Formula & Space group & Case & Theory & Result \\
\hline
Fr2RbBiH6 & Fm-3m & - & HSE12 & calculated band gap 2.64 eV \\
Al5P4Sb & R3m, #160 & - & GFN1-xTB (tight binding) & volume 22.0 Å³ per atom \\
NiSn & P6_3/mmc, #194 & using the IrSn cell parameters & DFT (PBEsol) & net moment 0.00 μB per atom \\
SrAgP & P-6m2, #187 & - & DFT (PBEsol) & bulk modulus 64 GPa \\